a shorted capacitor of polar (Pca21) Hf0.5Zr0.5O2 (001) between O-ended IrO2(100) electrodes, 8 cation planes thick, ordered alloy, rutile IrO2 strained to fit the film, abrupt single-domain model, polarization counted from cubic fluorite, with 1/2 O added for each outermost cation at its top interface, polarized toward the top interface, reached by spontaneous reversal from the opposite polarity, planes counted from the interface that the polarization points away from / r²SCAN+rVV10 (remark: not checked against measurements) / out-of-plane polar cation–anion displacement δ_z in cation plane 8 0.23 Å